DFT results

## missing arsenic atom near the interface of In$_{0.5}$Al$_{0.5}$As coherently grown on In$_{0.5}$Ga$_{0.5}$As(001), at a depth of 6.6 Å in the In$_{0.5}$Ga$_{0.5}$As from interface 1, with 2 Ga + 2 In as nearest neighbors
hybrid DFT (HSE06) results
remark: one site in one model; one charge is only metastable; this method missed its lab check; includes rebonding
vertical trap level above E$_{V}$ of In$_{0.5}$Ga$_{0.5}$As, charge state +2 → +1: 0.12 eV
E(q = +1, geometry of q = +2) − E(q = +1, relaxed geometry): 0.69 eV
offset ΔQ of the potential energy minima in the configuration coordinate diagram, +2/+1: 8.1 amu^½ Å

## As_Ga near the Al$_{2}$O$_{3}$/In$_{0.5}$Ga$_{0.5}$As(001) heterointerface on the cation-terminated face, 0.6 Å into the In$_{0.5}$Ga$_{0.5}$As from interface 1, the upper cation-terminated (001) face of In$_{0.5}$Ga$_{0.5}$As against Al$_{2}$O$_{3}$, site bonded to 2 As + 2 O
hybrid DFT (HSE06) results
remark: one site in one model; one charge is only metastable; not converged with the cell's size; this method missed its lab check; includes rebonding
vertical trap level above E$_{V}$ of In$_{0.5}$Ga$_{0.5}$As, charge state -1 → 0: 0.63 eV
E(q = 0, geometry of q = -1) − E(q = 0, relaxed geometry): 1.01 eV
offset ΔQ of the potential energy minima in the configuration coordinate diagram, 0/-1: 15.9 amu^½ Å